DFT results

We ran DFT-r2SCAN on ordered Hf$_{0.5}$Ti$_{0.5}$Nb$_{0.5}$Ta$_{0.5}$C$_{2}$ (P-1) ((100)-plane biaxial strain: -0.8%) and found that its atomic volume is 11 Å3/atom.